Computed values

According to r2SCAN meta-GGA, substitutional Lu on the Y site (Lu$_{Y}$) (next to 2 Ir and 4 Te) in Y$_4$IrTe$_3$ (space group Cmmm) (1 in 16) has a ΔE$_{sub}$ of 0.29 eV.

At the optB88-vdW level, a neutral Hf vacancy in HfPo (space group P63/mmc) (36-atom cell, Hf-rich) (remark: doubtful: it includes the strain energy of another functional's geometry) shows an E$_f$ of -3.74 eV.